Calculated properties

HSE06 run on rhombohedral Bi2Se3, Ni_i center finished: shortest Ni–Se bond length, q = +2 = 2.63 Å, shortest Ni–Se bond length, q = +1 = 2.39 Å
DD-RSH-CAM run on 3R-InSe, Ni_i center finished: shortest Ni–Se bond length, q = +2 = 2.68 Å, shortest Ni–Se bond length, q = +1 = 2.53 Å